1. trigonal Rb2PdC2 [P-3m1]: DFT-PBEsol elastic modulus C33 252.0 GPa, elastic modulus C44 4.99 GPa, Poisson's ratio (Hill) 0.314
2. trigonal SnSi3 [P3m1]: DFT-PBEsol elastic modulus C33 169.9 GPa, elastic modulus C44 35.94 GPa, Poisson's ratio (Hill) 0.265, Vickers hardness (empirical model) 6.162 GPa, longitudinal wave speed c_L in a polycrystal 5.940 km s⁻¹, polycrystalline shear wave velocity 3.357 km s⁻¹